Relaxed structures from a DFT study of Ti on Si's site at the perfect 60° dislocation in Si (Fd-3m)

They can include metastable forms and reference structures, such as a clean host or a free molecule. Learned potentials proposed many of the starting structures, and made any amorphous part.

The defect in the dipole's cell (Si575Ti), relaxed in r2SCAN:
576
Lattice="18.2425 -18.9558 -1.0481 21.6862 18.9558 0.6063 0 0 15.3992" pbc="T T T"
Si 23.816 -0.408 -0.155
Si 17.629 -2.764 -0.057
Si 25.951 0.429 -0.148
Si 19.803 -16.203 -0.007
Si 15.382 -15.433 0.007
Si 22.093 -15.404 0.012
Si 15.479 -3.6 0.006
Si 22.11 -3.563 -0.023
Si 24.321 -2.743 0.007
Si 15.61 -13.087 0.111
Si 22.265 -13.036 0.064
Si 17.822 -12.258 0.073
Si 24.542 -12.275 0.11
Si 17.878 -9.897 0.096
Si 24.591 -9.88 0.109
Si 20.092 -9.091 0.077
Si 13.495 -6.837 0.137
Si 20.046 -6.727 0.05
Si 26.845 -6.657 0.133
Si 15.638 -5.954 0.082
Si 22.259 -5.93 0.055
Si 11.299 -3.178 0.139
Si 13.527 -9.156 0.162
Si 26.849 -9.082 0.172
Si 29.101 -5.777 0.203
Si 29.122 -3.329 0.175
Si 11.327 -9.889 0.327
Si 31.542 -2.626 0.342
Si 10.893 -0.93 0.329
Si 32.185 -0.299 0.412
Si 9.127 -6.144 0.472
Si 38.781 -0.427 0.496
Si 34.461 0.402 0.488
Si 6.913 -6.788 0.592
Si 9.144 -3.858 0.58
Si 34.808 2.752 0.629
Si 4.989 -2.746 0.748
Si 30.702 3.833 0.842
Si 32.998 6.76 0.859
Si 5.431 -0.41 0.961
Si 7.707 0.309 1.034
Si 1.133 0.408 0.962
Si 30.781 6.118 0.98
Si 8.398 2.618 1.131
Si 28.596 9.861 1.124
Si 29.037 0.866 1.254
Si 10.848 3.287 1.346
Si 10.845 5.739 1.301
Si 26.456 6.797 1.327
Si 13.092 9.053 1.322
Si 26.403 9.119 1.3
Si 24.306 13.062 1.342
Si 28.588 3.12 1.432
Si 17.687 5.908 1.443
Si 24.302 5.951 1.402
Si 13.1 6.628 1.368
Si 19.9 6.705 1.441
Si 19.844 9.069 1.405
Si 15.348 9.856 1.379
Si 22.055 9.874 1.377
Si 22.099 12.234 1.392
Si 15.393 12.252 1.371
Si 17.667 13.017 1.41
Si 24.458 15.414 1.41
Si 15.634 2.722 1.507
Si 17.844 3.543 1.533
Si 17.83 15.387 1.452
Si 20.115 16.184 1.466
Si 22.306 2.74 1.579
Si 24.444 3.603 1.572
Si 13.979 -0.459 1.678
Si 20.537 -0.417 1.745
Si 16.119 0.385 1.673
Si 27.173 -0.34 1.791
Si 22.713 0.398 1.763
Si 16.456 -16.233 1.914
Si 18.711 -15.402 1.914
Si 18.758 -3.572 1.885
Si 14.378 -2.81 1.925
Si 20.943 -2.765 1.879
Si 18.912 -13.044 1.985
Si 14.56 -12.266 2.048
Si 21.154 -12.244 1.987
Si 21.211 -9.876 2.001
Si 16.788 -9.102 2.027
Si 23.451 -9.089 2.023
Si 16.735 -6.748 2.007
Si 23.417 -6.709 1.991
Si 18.92 -5.932 1.967
Si 25.653 -5.898 2.035
Si 12.365 -3.907 2.042
Si 25.549 -3.515 1.96
Si 27.793 -2.639 2.027
Si 14.603 -9.928 2.082
Si 27.975 -9.928 2.116
Si 30.235 -6.634 2.149
Si 12.434 -6.189 2.115
Si 32.522 -5.882 2.242
Si 10.231 -9.163 2.292
Si 32.644 -3.493 2.273
Si 34.986 -2.759 2.335
Si 31.174 0.685 2.286
Si 10.228 -6.863 2.357
Si 35.478 -0.422 2.408
Si 37.748 0.38 2.434
Si 5.866 -5.964 2.541
Si 8.125 -2.951 2.54
Si 5.938 -3.637 2.64
Si 33.92 3.612 2.631
Si 31.718 2.932 2.692
Si 10.846 -0.895 2.774
Si 34.04 5.941 2.75
Si 2.182 -0.401 2.887
Si 4.47 0.406 2.928
Si 8.566 -0.669 2.955
Si 4.942 2.743 2.985
Si 29.708 6.829 2.962
Si 29.693 9.132 3.023
Si 7.293 3.463 3.056
Si 7.416 5.853 3.092
Si 9.708 6.593 3.201
Si 11.967 9.891 3.23
Si 25.316 9.927 3.222
Si 12.159 2.623 3.33
Si 14.296 5.872 3.315
Si 27.545 6.052 3.254
Si 23.198 6.73 3.331
Si 16.49 9.066 3.314
Si 23.142 9.083 3.299
Si 18.729 9.855 3.331
Si 18.777 12.224 3.333
Si 25.348 12.255 3.254
Si 21.017 13.025 3.328
Si 14.412 3.491 3.399
Si 27.631 3.735 3.445
Si 21.016 5.914 3.376
Si 16.532 6.686 3.356
Si 21.189 15.386 3.381
Si 23.433 16.214 3.364
Si 12.692 0.304 3.505
Si 19.001 2.744 3.486
Si 25.567 2.771 3.481
Si 21.182 3.556 3.485
Si 17.225 -0.426 3.641
Si 19.388 0.397 3.642
Si 23.915 -0.406 3.708
Si 26.08 0.459 3.709
Si 19.79 -16.198 3.832
Si 22.111 -3.562 3.824
Si 17.638 -2.769 3.8
Si 15.449 -15.435 3.872
Si 22.081 -15.397 3.855
Si 22.261 -13.032 3.911
Si 17.83 -12.255 3.921
Si 17.883 -9.894 3.945
Si 20.095 -9.09 3.925
Si 20.048 -6.725 3.897
Si 15.64 -5.958 3.937
Si 22.261 -5.929 3.902
Si 15.49 -3.603 3.851
Si 11.223 -2.997 3.852
Si 24.327 -2.751 3.853
Si 15.619 -13.08 3.952
Si 24.538 -12.272 3.956
Si 24.589 -9.88 3.957
Si 13.54 -9.183 4.041
Si 26.847 -9.085 4.021
Si 13.511 -6.872 4.042
Si 26.841 -6.662 3.98
Si 29.094 -5.78 4.045
Si 29.091 -3.334 3.997
Si 11.335 -9.905 4.182
Si 31.512 -2.653 4.186
Si 32.075 -0.321 4.21
Si 9.137 -6.094 4.31
Si 38.791 -0.428 4.347
Si 34.406 0.402 4.316
Si 6.923 -6.752 4.436
Si 9.137 -3.796 4.405
Si 34.909 2.732 4.518
Si 5.013 -2.745 4.611
Si 30.792 3.781 4.714
Si 33.01 6.742 4.716
Si 1.12 0.415 4.803
Si 30.799 6.08 4.842
Si 5.527 -0.42 4.85
Si 7.874 0.289 4.971
Si 8.428 2.625 4.991
Si 28.6 9.896 4.973
Si 26.429 6.864 5.143
Si 26.396 9.173 5.132
Si 10.859 3.295 5.204
Si 10.85 5.744 5.155
Si 13.104 6.629 5.219
Si 13.094 9.052 5.174
Si 15.349 9.855 5.229
Si 22.057 9.876 5.234
Si 15.396 12.249 5.222
Si 22.101 12.237 5.247
Si 24.313 13.056 5.208
Si 17.688 5.906 5.299
Si 24.307 5.941 5.252
Si 19.903 6.703 5.302
Si 19.846 9.069 5.261
Si 17.669 13.015 5.259
Si 17.834 15.383 5.301
Si 24.473 15.413 5.276
Si 20.115 16.185 5.312
Si 15.634 2.726 5.363
Si 22.315 2.748 5.425
Si 28.728 2.997 5.371
Si 17.856 3.54 5.399
Si 24.457 3.586 5.381
Si 13.849 -0.5 5.501
Si 16.017 0.376 5.509
Si 20.554 -0.418 5.576
Si 22.717 0.403 5.576
Si 18.764 -3.573 5.738
Si 20.948 -2.765 5.728
Si 27.257 -0.332 5.689
Si 16.493 -16.235 5.785
Si 18.736 -15.405 5.777
Si 18.915 -13.044 5.839
Si 21.157 -12.244 5.841
Si 23.416 -6.71 5.841
Si 18.931 -5.932 5.819
Si 12.295 -3.733 5.806
Si 25.547 -3.517 5.808
Si 14.383 -2.809 5.763
Si 14.591 -12.274 5.905
Si 14.628 -9.948 5.942
Si 21.212 -9.876 5.853
Si 16.799 -9.096 5.879
Si 23.452 -9.09 5.874
Si 16.747 -6.741 5.858
Si 12.389 -6.059 5.931
Si 25.653 -5.899 5.884
Si 27.796 -2.652 5.871
Si 27.974 -9.924 5.967
Si 30.234 -6.63 5.993
Si 10.242 -9.139 6.13
Si 32.521 -5.881 6.09
Si 32.644 -3.491 6.118
Si 10.223 -6.837 6.196
Si 34.988 -2.761 6.181
Si 35.463 -0.424 6.236
Si 31.374 0.648 6.21
Si 37.746 0.382 6.274
Si 5.881 -5.947 6.395
Si 8.187 -2.946 6.414
Si 29.097 0.884 6.405
Si 5.981 -3.619 6.503
Si 34.008 3.625 6.494
Si 31.828 2.934 6.561
Si 34.073 5.951 6.606
Si 2.155 -0.394 6.72
Si 4.426 0.417 6.739
Si 4.931 2.748 6.825
Si 29.717 6.856 6.797
Si 8.769 -0.722 6.911
Si 7.287 3.477 6.896
Si 7.413 5.863 6.937
Si 29.705 9.156 6.861
Si 9.706 6.598 7.05
Si 27.516 6.184 7.067
Si 11.966 9.894 7.079
Si 25.339 9.904 7.099
Si 25.367 12.244 7.117
Si 12.159 2.594 7.186
Si 27.609 3.907 7.189
Si 14.291 5.866 7.168
Si 21.036 5.913 7.236
Si 16.526 6.684 7.207
Si 23.22 6.728 7.185
Si 16.485 9.065 7.165
Si 23.154 9.084 7.154
Si 18.723 9.856 7.181
Si 18.772 12.225 7.185
Si 21.01 13.03 7.177
Si 21.178 15.39 7.23
Si 23.416 16.222 7.208
Si 25.608 2.796 7.292
Si 14.403 3.482 7.251
Si 12.758 0.28 7.429
Si 19.044 2.75 7.353
Si 21.244 3.557 7.362
Si 17.227 -0.416 7.457
Si 23.837 -0.405 7.537
Si 19.406 0.399 7.472
Si 25.977 0.438 7.521
Si 17.634 -2.759 7.643
Si 19.8 -16.202 7.7
Si 15.474 -15.435 7.74
Si 22.091 -15.404 7.716
Si 15.483 -3.594 7.706
Si 22.112 -3.561 7.675
Si 24.322 -2.743 7.697
Si 15.63 -13.083 7.816
Si 22.264 -13.036 7.765
Si 17.836 -12.252 7.776
Si 24.541 -12.275 7.81
Si 17.886 -9.892 7.798
Si 24.591 -9.88 7.81
Si 20.098 -9.087 7.778
Si 13.502 -6.828 7.836
Si 20.049 -6.723 7.751
Si 26.844 -6.655 7.83
Si 15.644 -5.948 7.782
Si 22.262 -5.928 7.754
Si 29.106 -3.321 7.844
Si 11.301 -3.172 7.838
Si 13.541 -9.147 7.86
Si 26.849 -9.081 7.873
Si 29.1 -5.771 7.892
Si 11.342 -9.876 8.024
Si 31.543 -2.642 8.041
Si 10.893 -0.925 8.028
Si 32.228 -0.333 8.13
Si 9.13 -6.135 8.171
Si 38.779 -0.424 8.207
Si 34.499 0.393 8.199
Si 6.913 -6.765 8.289
Si 9.146 -3.85 8.279
Si 4.988 -2.744 8.448
Si 34.945 2.73 8.39
Si 30.809 3.836 8.5
Si 33.025 6.773 8.552
Si 5.428 -0.408 8.661
Si 7.705 0.309 8.733
Si 1.132 0.41 8.667
Si 30.815 6.126 8.677
Si 29.06 0.942 8.84
Si 8.393 2.619 8.829
Si 28.599 9.89 8.818
Si 10.843 3.287 9.045
Si 10.842 5.739 9
Si 13.091 9.053 9.023
Si 26.418 9.124 9.021
Si 24.306 13.065 9.048
Si 28.676 3.187 9.1
Si 17.689 5.91 9.145
Si 24.336 5.961 9.119
Si 13.098 6.628 9.068
Si 19.901 6.707 9.147
Si 26.491 6.801 9.071
Si 19.843 9.072 9.106
Si 15.347 9.856 9.08
Si 22.052 9.883 9.076
Si 22.097 12.241 9.09
Si 15.393 12.251 9.074
Si 17.666 13.019 9.112
Si 24.457 15.418 9.112
Si 15.638 2.725 9.208
Si 17.85 3.546 9.237
Si 24.591 3.617 9.246
Si 17.829 15.389 9.157
Si 20.114 16.188 9.169
Si 22.415 2.759 9.32
Si 13.981 -0.455 9.378
Si 20.551 -0.406 9.442
Si 27.229 -0.306 9.445
Si 16.121 0.388 9.373
Si 22.731 0.409 9.451
Si 18.731 -15.402 9.639
Si 18.765 -3.563 9.585
Si 14.382 -2.804 9.626
Si 20.952 -2.756 9.578
Si 16.486 -16.237 9.661
Si 18.917 -13.042 9.693
Si 14.573 -12.258 9.748
Si 21.158 -12.24 9.692
Si 21.215 -9.872 9.704
Si 16.794 -9.095 9.728
Si 23.455 -9.083 9.725
Si 16.74 -6.741 9.708
Si 23.422 -6.702 9.691
Si 18.926 -5.925 9.668
Si 25.657 -5.885 9.733
Si 12.368 -3.899 9.742
Si 25.553 -3.497 9.654
Si 27.799 -2.621 9.703
Si 14.609 -9.921 9.783
Si 27.974 -9.926 9.817
Si 30.231 -6.625 9.844
Si 12.441 -6.18 9.814
Si 32.52 -5.883 9.946
Si 31.176 0.72 9.94
Si 10.244 -9.143 9.985
Si 32.639 -3.496 9.978
Si 34.982 -2.761 10.042
Si 10.236 -6.847 10.055
Si 35.47 -0.425 10.138
Si 5.866 -5.958 10.243
Si 8.126 -2.949 10.241
Si 37.745 0.38 10.15
Si 5.938 -3.632 10.341
Si 33.962 3.623 10.327
Si 31.763 2.955 10.372
Si 34.056 5.95 10.447
Si 10.845 -0.894 10.474
Si 2.181 -0.399 10.591
Si 4.471 0.405 10.63
Si 29.728 6.888 10.638
Si 8.566 -0.668 10.654
Si 4.941 2.742 10.688
Si 29.703 9.177 10.71
Si 7.292 3.463 10.757
Si 7.416 5.854 10.792
Si 9.707 6.594 10.901
Si 11.964 9.896 10.929
Si 25.321 9.928 10.932
Si 12.155 2.623 11.026
Si 14.293 5.872 11.014
Si 27.62 5.978 10.96
Si 23.202 6.742 11.026
Si 16.487 9.067 11.014
Si 23.142 9.093 10.993
Si 18.725 9.858 11.029
Si 18.775 12.226 11.034
Si 25.35 12.256 10.958
Si 21.015 13.029 11.028
Si 14.406 3.491 11.095
Si 21.025 5.916 11.078
Si 16.528 6.688 11.055
Si 21.188 15.389 11.082
Si 23.432 16.218 11.066
Si 12.692 0.304 11.205
Si 19.02 2.749 11.181
Si 25.791 2.884 11.2
Si 21.211 3.558 11.186
Si 17.231 -0.423 11.34
Si 19.395 0.401 11.338
Si 28.218 3.716 11.344
Si 23.921 -0.377 11.399
Si 26.126 0.382 11.387
Si 19.803 -16.199 11.55
Si 22.121 -3.549 11.525
Si 17.64 -2.767 11.5
Si 24.341 -2.726 11.55
Si 15.416 -15.434 11.593
Si 22.09 -15.396 11.564
Si 22.264 -13.031 11.614
Si 17.826 -12.255 11.626
Si 17.882 -9.893 11.647
Si 20.096 -9.085 11.627
Si 20.052 -6.718 11.598
Si 15.64 -5.957 11.638
Si 22.268 -5.919 11.602
Si 15.492 -3.602 11.551
Si 11.222 -2.996 11.552
Si 15.612 -13.081 11.658
Si 24.54 -12.27 11.658
Si 24.59 -9.877 11.658
Si 13.534 -9.183 11.739
Si 26.848 -9.08 11.722
Si 13.51 -6.872 11.741
Si 26.839 -6.653 11.681
Si 29.09 -5.77 11.743
Si 29.097 -3.316 11.682
Si 11.326 -9.904 11.876
Si 31.505 -2.636 11.883
Si 31.998 -0.286 11.907
Si 9.137 -6.094 12.01
Si 34.352 0.414 12.023
Si 6.923 -6.751 12.137
Si 9.137 -3.796 12.106
Si 38.792 -0.431 12.057
Si 34.857 2.743 12.247
Si 30.501 3.81 12.179
Si 5.014 -2.747 12.315
Si 33.005 6.743 12.405
Si 1.122 0.415 12.509
Si 30.793 6.084 12.505
Si 5.531 -0.422 12.552
Si 7.876 0.289 12.672
Si 8.43 2.624 12.691
Si 28.602 9.898 12.67
Si 26.467 6.826 12.825
Si 26.41 9.142 12.827
Si 10.859 3.295 12.903
Si 10.849 5.744 12.854
Si 24.322 5.962 12.932
Si 13.102 6.63 12.918
Si 13.092 9.055 12.872
Si 15.348 9.856 12.93
Si 22.053 9.879 12.928
Si 15.394 12.249 12.925
Si 22.1 12.239 12.944
Si 24.311 13.061 12.906
Si 17.684 5.905 12.994
Si 19.896 6.706 12.995
Si 19.842 9.071 12.956
Si 17.667 13.013 12.961
Si 17.832 15.38 13.005
Si 24.473 15.416 12.975
Si 20.114 16.182 13.016
Si 15.626 2.722 13.053
Si 22.34 2.748 13.12
Si 17.844 3.538 13.082
Si 24.472 3.62 13.055
Si 13.848 -0.504 13.199
Si 16.016 0.374 13.206
Ti 27 2.139 13.198
Si 20.558 -0.413 13.275
Si 22.724 0.409 13.277
Si 18.765 -3.573 13.438
Si 20.95 -2.762 13.429
Si 27.211 -0.412 13.395
Si 16.474 -16.234 13.492
Si 18.724 -15.405 13.482
Si 18.913 -13.044 13.541
Si 21.156 -12.242 13.541
Si 23.419 -6.702 13.542
Si 18.928 -5.933 13.519
Si 12.291 -3.74 13.506
Si 25.554 -3.495 13.513
Si 14.379 -2.814 13.463
Si 14.562 -12.287 13.603
Si 14.611 -9.958 13.641
Si 21.213 -9.873 13.553
Si 16.787 -9.103 13.578
Si 23.454 -9.085 13.574
Si 16.743 -6.746 13.558
Si 12.382 -6.067 13.631
Si 25.657 -5.887 13.588
Si 27.835 -2.681 13.597
Si 27.976 -9.922 13.666
Si 30.232 -6.621 13.694
Si 10.228 -9.155 13.829
Si 32.519 -5.873 13.789
Si 32.637 -3.479 13.816
Si 10.216 -6.85 13.895
Si 34.982 -2.756 13.88
Si 35.438 -0.416 13.931
Si 31.237 0.659 13.908
Si 37.729 0.382 13.973
Si 5.883 -5.955 14.1
Si 8.187 -2.949 14.115
Si 31.488 2.981 14.147
Si 33.765 3.634 14.138
Si 5.983 -3.626 14.206
Si 28.992 1.023 14.247
Si 34.033 5.943 14.304
Si 2.162 -0.396 14.419
Si 4.432 0.416 14.439
Si 4.942 2.747 14.528
Si 29.699 6.825 14.479
Si 8.769 -0.725 14.612
Si 7.294 3.477 14.598
Si 7.416 5.863 14.637
Si 29.69 9.13 14.556
Si 9.709 6.6 14.75
Si 27.51 6.091 14.757
Si 23.149 9.083 14.843
Si 11.966 9.899 14.777
Si 25.336 9.9 14.779
Si 25.367 12.24 14.808
Si 12.159 2.591 14.885
Si 14.403 3.48 14.947
Si 27.632 3.791 14.867
Si 14.29 5.864 14.866
Si 21.029 5.914 14.922
Si 16.525 6.683 14.905
Si 23.212 6.73 14.867
Si 16.485 9.063 14.863
Si 18.723 9.854 14.879
Si 18.773 12.222 14.884
Si 21.011 13.023 14.877
Si 21.181 15.384 14.93
Si 23.417 16.221 14.907
Si 19.014 2.746 15.03
Si 21.202 3.556 15.026
Si 12.757 0.277 15.128
Si 25.474 2.801 15.055
Si 17.224 -0.421 15.155
Si 19.401 0.398 15.17
